Simulation summary

formula & system & method & remark & result \\
\hline
amorphous InGaZnO4 of low density (5.24 g/cm³) & O atom (bonded to 1 Ga and 3 Zn; 3.46 Å from the defect) at interstitial H (charge -1; as a hydroxyl; nearest metals Ga at 2.5 Å, In at 2.8 Å, Zn at 3.1 Å, Ga at 3.2 Å and Zn at 5.4 Å) & LAK on r2SCAN geometries & such values missed their lab check; a learned potential made the glass; it may ionize in a larger cell; metals trap two of the electrons, and in HSE06 such forms are almost never as stable as charge +1; includes a lasting rearrangement of the glass & quadrupole coupling C_Q of ¹⁷O 3.30 MHz \\
amorphous oxide of In and Zn in the atomic ratio 2:1 & O atom (bonded to 3 In and 1 Zn at 1.92 to 2.23 Å), undefected host, quenched structure no. 2 & r2SCAN meta-GGA & such values missed their lab check; a learned potential made the glass & quadrupole coupling C_Q of ¹⁷O -1.96 MHz; field-gradient asymmetry η 0.54 \\
a-InGaZnO (In:Ga:Zn = 1:1:4) & O atom (bonded to 1 In and 3 Zn; to 3 Zn without the defect; 3.99 Å from the defect) at an O vacancy (charge +2; the missing O was bonded to 1 In, 1 Ga and 2 Zn; nearest metals Ga at 2.0 Å, Zn at 2.1 Å, Zn at 2.6 Å, In at 2.7 Å and Zn at 3.2 Å) & LAK on r2SCAN geometries & such values missed their lab check; a learned potential made the glass; includes a lasting rearrangement of the glass; the sign means little, as η is near 1 & quadrupole coupling C_Q of ¹⁷O 1.88 MHz \\
amorphous Ga-Zn oxide (Ga:Zn = 1:2) & O atom (bonded to 2 Ga and 1 Zn; 2.76 Å from the defect) at interstitial H (charge -1; as H on metal; nearest metals Zn at 1.7 Å, Zn at 1.7 Å, Zn at 2.6 Å, Ga at 2.6 Å and Zn at 3.4 Å) & HSE06 on r2SCAN geometries & such values missed their lab check; a learned potential made the glass; usually not the lowest form at this charge & quadrupole coupling C_Q of ¹⁷O 5.96 MHz \\
amorphous oxide of Ga and Zn in the atomic ratio 1:1 & O atom (bonded to 3 Ga; 2.78 Å from the defect) at interstitial H (charge -1; as a hydroxyl; nearest metals Ga at 2.5 Å, Ga at 2.5 Å, Zn at 2.5 Å, Zn at 2.6 Å and Zn at 2.8 Å) & r2SCAN meta-GGA & such values missed their lab check; a learned potential made the glass; metals trap two of the electrons, and in HSE06 such forms are almost never as stable as charge +1 & quadrupole coupling C_Q of ¹⁷O 5.40 MHz; field-gradient asymmetry η 0.44 \\
In$_{2}$O$_{3}$ in the amorphous phase & O atom (bonded to 3 In at 2.05 to 2.19 Å), undefected host, quenched structure no. 2 & HSE06 on r2SCAN geometries & such values missed their lab check; a learned potential made the glass & quadrupole coupling C_Q of ¹⁷O 3.24 MHz \\
amorphous In-Ga-Zn oxide (In:Ga:Zn = 4:2:3) & O atom (bonded to 3 In and 1 Zn; 2.92 Å from the defect) at interstitial H (charge -1; as a hydroxyl; nearest metals In at 2.3 Å, In at 2.5 Å, Zn at 2.5 Å, In at 2.6 Å and In at 2.8 Å) & LAK on r2SCAN geometries & such values missed their lab check; a learned potential made the glass; metals trap two of the electrons, and in HSE06 such forms are almost never as stable as charge +1 & quadrupole coupling C_Q of ¹⁷O 1.79 MHz \\
amorphous In-Ga-Zn oxide (In:Ga:Zn = 3:1:2) & O atom (bonded to 2 In, 1 Ga and 1 Zn; 3.30 Å from the defect) at an O vacancy (charge +2; the missing O was bonded to 1 In, 2 Ga and 1 Zn; nearest metals Zn at 2.0 Å, In at 2.1 Å, Ga at 2.2 Å, Ga at 2.3 Å and In at 3.7 Å) & LAK on r2SCAN geometries & such values missed their lab check; a learned potential made the glass; includes a lasting rearrangement of the glass & quadrupole coupling C_Q of ¹⁷O -1.71 MHz \\
a-InGaZnO (In:Ga:Zn = 2:2:1) & O atom (bonded to 3 In and 1 Zn; 3.68 Å from the defect) at interstitial H (charge -1; as H on metal; nearest metals Ga at 1.7 Å, Zn at 1.7 Å, In at 3.0 Å, Ga at 3.0 Å and In at 3.2 Å) & LAK on r2SCAN geometries & such values missed their lab check; a learned potential made the glass; usually not the lowest form at this charge; includes a lasting rearrangement of the glass & quadrupole coupling C_Q of ¹⁷O -1.95 MHz \\
a-InGaZnO (In:Ga:Zn = 2:1:2) & O atom (bonded to 2 In, 1 Ga and 1 Zn; 3.97 Å from the defect) at interstitial H (charge -1; as H on metal; nearest metals Ga at 1.7 Å, Ga at 1.8 Å, In at 2.7 Å, Zn at 3.0 Å and Ga at 3.3 Å) & r2SCAN meta-GGA & such values missed their lab check; a learned potential made the glass; usually not the lowest form at this charge & quadrupole coupling C_Q of ¹⁷O -2.12 MHz; field-gradient asymmetry η 0.45 \\
a-InGaZnO (In:Ga:Zn = 1:2:1) & O atom (bonded to 2 In and 2 Ga; to 1 In and 2 Ga without the defect; 3.10 Å from the defect) at an O vacancy holding one H (charge +1; as H on metal; the missing O was bonded to 1 In and 2 Ga; nearest metals Ga at 1.9 Å, In at 2.0 Å, Ga at 2.9 Å, In at 3.1 Å and Zn at 3.3 Å) & r2SCAN meta-GGA & such values missed their lab check; a learned potential made the glass; includes a lasting rearrangement of the glass & quadrupole coupling C_Q of ¹⁷O 2.98 MHz; field-gradient asymmetry η 0.42 \\
amorphous oxide of In and Zn in the atomic ratio 1:1 & O atom (bonded to 3 In; 3.43 Å from the defect) at an O vacancy holding one H (charge +1; as H on metal; the missing O was bonded to 4 In; nearest metals In at 2.1 Å, In at 2.2 Å, In at 2.8 Å, Zn at 3.2 Å and In at 3.2 Å) & r2SCAN meta-GGA & such values missed their lab check; a learned potential made the glass; includes a lasting rearrangement of the glass & quadrupole coupling C_Q of ¹⁷O 5.58 MHz; field-gradient asymmetry η 0.38 \\
Ga$_{2}$O$_{3}$ in the amorphous phase & O atom (bonded to 3 Ga; 2.71 Å from the defect) at an O vacancy holding one H (charge -1; as H on metal; the missing O was bonded to 3 Ga; nearest metals Ga at 1.7 Å, Ga at 1.8 Å, Ga at 2.5 Å, Ga at 3.0 Å and Ga at 3.7 Å) & HSE06 on r2SCAN geometries & such values missed their lab check; a learned potential made the glass; metals trap two of the electrons, and in HSE06 such forms are almost never as stable as charge +1 & quadrupole coupling C_Q of ¹⁷O 5.76 MHz \\
a-InGaZnO (In:Ga:Zn = 4:1:1) & O atom (bonded to 3 In and 1 Zn; 3.65 Å from the defect) at an O vacancy holding one H (charge -1; as H on metal; the missing O was bonded to 3 In and 1 Ga; nearest metals In at 1.6 Å, In at 1.7 Å, In at 2.5 Å, In at 3.3 Å and In at 3.4 Å) & LAK on r2SCAN geometries & such values missed their lab check; a learned potential made the glass; it may ionize in a larger cell; metals trap two of the electrons, and in HSE06 such forms are almost never as stable as charge +1 & quadrupole coupling C_Q of ¹⁷O 2.33 MHz \\
a-InGaZnO (In:Ga:Zn = 2:1:3) & O atom (bonded to 1 In and 3 Zn at 1.93 to 2.11 Å), undefected host, quenched structure no. 2 & HSE06 on r2SCAN geometries & such values missed their lab check; a learned potential made the glass & quadrupole coupling C_Q of ¹⁷O -3.05 MHz \\
a-InGaZnO (In:Ga:Zn = 1:1:2) & O atom (neighbours Ga at 1.92 Å (which has 4 O), Zn at 1.99 Å (4 O), Zn at 2.06 Å (4 O), In at 2.28 Å (6 O); 2.36 Å from the defect) at an O vacancy holding one H (charge +1; as H on metal; the missing O was bonded to 2 Ga and 1 Zn; nearest metals Ga at 1.7 Å, Ga at 1.9 Å, Zn at 2.0 Å, In at 3.2 Å and Zn at 3.4 Å) & HSE06 on r2SCAN geometries & such values missed their lab check; a learned potential made the glass & quadrupole coupling C_Q of ¹⁷O 2.43 MHz; field-gradient asymmetry η 0.21 \\
amorphous In-Ga-Zn oxide (In:Ga:Zn = 2:3:1) & O atom (bonded to 1 In and 2 Ga; 3.72 Å from the defect) at an O vacancy holding one H (charge +1; as H on metal; the missing O was bonded to 1 In and 2 Ga; nearest metals Ga at 1.8 Å, In at 2.2 Å, Ga at 2.9 Å, Ga at 3.4 Å and Ga at 3.6 Å) & r2SCAN meta-GGA & such values missed their lab check; a learned potential made the glass; includes a lasting rearrangement of the glass & quadrupole coupling C_Q of ¹⁷O 4.87 MHz; field-gradient asymmetry η 0.43 \\
a-InGaZnO (In:Ga:Zn = 1:4:1) & O atom (bonded to 2 Ga and 1 Zn; 3.22 Å from the defect) at interstitial H (charge +1; as a hydroxyl; nearest metals In at 2.4 Å, Ga at 2.5 Å, Ga at 2.6 Å, Ga at 2.8 Å and Ga at 3.0 Å) & r2SCAN meta-GGA & such values missed their lab check; a learned potential made the glass & quadrupole coupling C_Q of ¹⁷O 4.97 MHz; field-gradient asymmetry η 0.39 \\
amorphous In-Ga-Zn oxide (In:Ga:Zn = 1:3:2) & O atom (neighbours Ga at 1.96 Å (which has 5 O), Zn at 1.97 Å (4 O), Zn at 1.98 Å (5 O), Zn at 2.06 Å (4 O); 3.55 Å from the defect) at an O vacancy (charge 0; the missing O was bonded to 1 In, 1 Ga and 2 Zn; nearest metals Ga at 1.4 Å, Zn at 1.4 Å, In at 2.5 Å, Zn at 2.7 Å and Zn at 3.4 Å) & r2SCAN meta-GGA & such values missed their lab check; a learned potential made the glass & quadrupole coupling C_Q of ¹⁷O 2.91 MHz; field-gradient asymmetry η 0.19 \\
amorphous oxide of In and Ga in the atomic ratio 1:2 & O atom (bonded to 2 In and 2 Ga; 3.89 Å from the defect) at interstitial H (charge -1; as H on metal; nearest metals In at 1.8 Å, Ga at 1.9 Å, Ga at 3.2 Å, In at 3.3 Å and Ga at 3.7 Å) & LAK on r2SCAN geometries & such values missed their lab check; a learned potential made the glass; usually not the lowest form at this charge & quadrupole coupling C_Q of ¹⁷O -2.66 MHz \\
amorphous oxide of In and Zn in the atomic ratio 5:1 & O atom (bonded to 3 In and 1 Zn; 3.96 Å from the defect) at an O vacancy (charge +2; the missing O was bonded to 4 In; nearest metals In at 2.1 Å, In at 2.2 Å, In at 2.4 Å, In at 2.8 Å and In at 3.6 Å) & HSE06 on r2SCAN geometries & such values missed their lab check; a learned potential made the glass & quadrupole coupling C_Q of ¹⁷O -1.05 MHz \\
amorphous oxide of Ga and Zn in the atomic ratio 2:1 & O atom (bonded to 3 Ga; 2.22 Å from the defect) at an O vacancy (charge 0; the missing O was bonded to 3 Ga; nearest metals Ga at 1.4 Å, Ga at 1.6 Å, Ga at 2.3 Å, Zn at 3.2 Å and Ga at 3.3 Å) & HSE06 on r2SCAN geometries & such values missed their lab check; a learned potential made the glass & quadrupole coupling C_Q of ¹⁷O 6.10 MHz \\
amorphous In-Ga-Zn oxide (In:Ga:Zn = 2:1:1) & O atom (bonded to 1 In, 1 Ga and 1 Zn; 3.98 Å from the defect) at an O vacancy (charge +2; the missing O was bonded to 2 In and 2 Zn; nearest metals Zn at 1.8 Å, Zn at 2.1 Å, In at 2.3 Å, In at 2.7 Å and Ga at 3.3 Å) & r2SCAN meta-GGA & such values missed their lab check; a learned potential made the glass; includes a lasting rearrangement of the glass & quadrupole coupling C_Q of ¹⁷O 4.21 MHz; field-gradient asymmetry η 0.68 \\
amorphous oxide of In and Ga in the atomic ratio 1:1 & O atom (bonded to 3 Ga; 3.07 Å from the defect) at interstitial H (charge -1; as a hydroxyl; nearest metals Ga at 2.4 Å, Ga at 2.5 Å, Ga at 2.5 Å, Ga at 2.8 Å and In at 2.9 Å) & r2SCAN meta-GGA & such values missed their lab check; a learned potential made the glass; it may ionize in a larger cell; metals trap two of the electrons, and in HSE06 such forms are almost never as stable as charge +1; includes a lasting rearrangement of the glass & quadrupole coupling C_Q of ¹⁷O 4.39 MHz; field-gradient asymmetry η 0.51 \\
amorphous In-Ga-Zn oxide (In:Ga:Zn = 1:3:6) & O atom (bonded to 1 In, 2 Ga and 1 Zn; 2.89 Å from the defect) at an O vacancy (charge 0; the missing O was bonded to 1 Ga and 2 Zn; nearest metals Zn at 1.6 Å, Ga at 1.6 Å, Zn at 2.2 Å, Zn at 2.6 Å and Ga at 3.3 Å) & LAK on r2SCAN geometries & such values missed their lab check; a learned potential made the glass & quadrupole coupling C_Q of ¹⁷O 3.56 MHz \\
amorphous oxide of In and Zn in the atomic ratio 1:3 & O atom (bonded to 4 Zn; 3.73 Å from the defect) at interstitial H (charge -1; as a hydroxyl; nearest metals Zn at 2.3 Å, Zn at 2.5 Å, Zn at 2.6 Å, In at 2.7 Å and Zn at 3.0 Å) & HSE06 on r2SCAN geometries & such values missed their lab check; a learned potential made the glass; it may ionize in a larger cell; metals trap two of the electrons, and in HSE06 such forms are almost never as stable as charge +1 & quadrupole coupling C_Q of ¹⁷O -1.74 MHz \\
amorphous oxide of In and Ga in the atomic ratio 1:5 & O atom (bonded to 2 In and 2 Ga; 3.35 Å from the defect) at interstitial H (charge -1; as a hydroxyl; nearest metals Ga at 2.5 Å, Ga at 2.5 Å, Ga at 2.7 Å, Ga at 3.0 Å and Ga at 3.1 Å) & r2SCAN meta-GGA & such values missed their lab check; a learned potential made the glass; metals trap two of the electrons, and in HSE06 such forms are almost never as stable as charge +1; includes a lasting rearrangement of the glass & quadrupole coupling C_Q of ¹⁷O 2.17 MHz; field-gradient asymmetry η 0.43 \\
a-InGaZnO (In:Ga:Zn = 10:1:1) & O atom (bonded to 4 In at 2.15 to 2.26 Å), undefected host, quenched structure no. 1 & LAK on r2SCAN geometries & such values missed their lab check; a learned potential made the glass & quadrupole coupling C_Q of ¹⁷O 1.66 MHz \\